Computed values

crystal  case  theory  remark  result
reaction NH3* → NH2* + H* on Ru(0001) precovered with 0.6 cymene per nm²  1.59 nm² cell, cymene: p-cymene  harmonic transition-state theory on optB88-vdW//rev-vdW-DF2  the same calculation in rev-vdW-DF2 missed its lab check on clean surfaces' barriers; any barrier to entering the layer is left out  log10 of the reactive sticking coefficient at 300 °C, neglecting site blocking by the layer -3.9
the reaction Rh(CH2CHCH2)3* → Rh(CH2CHCH2)2* + CH2CHCH2* on Rh(111) precovered with 10.2 O per nm²  1.57 nm² cell  harmonic transition-state theory on optB88-vdW//rev-vdW-DF2  the same calculation in rev-vdW-DF2 missed its lab check on clean surfaces' barriers; the path may rise further; any barrier to entering the layer is left out; only an estimate, as no saddle converged; may be too fast, as any rise to the separated fragments isn't counted  log10 of the reactive sticking coefficient at 300 °C, neglecting site blocking by the layer 0.0
elementary step HCOOH* → HCOO* + H* on Br-covered Mo(110) with 5.3 preadsorbed Br atoms per nm²  supercell area of 1.12 nm²  harmonic transition-state theory on rev-vdW-DF2  this method missed its lab check on clean surfaces' barriers; the layer rearranges into a higher form than its reference, and a lower one may exist; any barrier to entering the layer is left out  log10 of the reactive sticking coefficient at 300 °C, neglecting site blocking by the layer 0.0
reaction Al(CH3)3* → Al(CH3)2* + CH3* on Al/Ni-terminated NiAl(110) precovered with 2.4 acac per nm²  1.64 nm² cell, acac: acetylacetonate  harmonic transition-state theory on RPBE//rev-vdW-DF2  may be too fast, as any rise to the separated fragments isn't counted  log10 of the reactive sticking coefficient at 300 °C, neglecting site blocking by the layer -19.5
formation of NH2* and H* from NH3* on the Ir(111) slab with EtCp preadsorbed at a surface density of 1.2 nm⁻²  supercell area of 1.61 nm²  harmonic transition-state theory on rev-vdW-DF2  this method missed its lab check on clean surfaces' barriers; any barrier to entering the layer is left out  log10 of the reactive sticking coefficient at 300 °C, neglecting site blocking by the layer -3.5
bond scission in SiH3Cl* giving SiH3* + Cl* on Si-terminated tetragonal MoSi2(112) after adsorption of an additional 16.9 Si atoms nm⁻²  supercell area of 1.24 nm²  harmonic transition-state theory on RPBE//rev-vdW-DF2  the layer has a lower arrangement that the search missed; the surface itself rearranges; counts from the reactant's rearranged layer  base-10 logarithm of the reactive sticking coefficient at 300 °C -11.7
reaction Ru(acac)3* → Ru(acac)2* + acac* on Al-terminated RuAl(100) precovered with 1.2 acac per nm²  1.61 nm² cell, acac: acetylacetonate  harmonic transition-state theory on RPBE//rev-vdW-DF2  the path may rise further; any barrier to entering the layer is left out; only an estimate, as no saddle converged; may be too fast, as any rise to the separated fragments isn't counted  log10 of the reactive sticking coefficient at 300 °C, neglecting site blocking by the layer -7.2
Al(C2H5)3* → Al(C2H5)2* + C2H5* on Al/Sc-terminated Al3Sc(111) with 10.3 Sc/nm² preadsorbed  supercell area of 1.16 nm²  harmonic transition-state theory on r2SCAN+rVV10//rev-vdW-DF2  the same calculation in rev-vdW-DF2 missed its lab check on clean surfaces' barriers; the saddle has no imaginary mode on a rigid slab; the surface itself rearranges; the program warned about an electronic state; may be too fast, as any rise to the separated fragments isn't counted  base-10 logarithm of the reactive sticking coefficient at 300 °C 0.0
the reaction Al(Me-amd)I2* → AlI2* + Me-amd* on Al/Co-terminated CoAl(110)  Me-amd: N,N'-dimethylacetamidinate  harmonic transition-state theory on r2SCAN+rVV10//rev-vdW-DF2  the same calculation in rev-vdW-DF2 missed its lab check on barriers; the energy of spin polarization is rev-vdW-DF2's; close to its periodic image, so may depend on the cell's size; only an estimate, as no saddle converged; the slab's lower magnetic state isn't used; further bonds break past the saddle  base-10 logarithm of the reactive sticking coefficient at 300 °C 0.0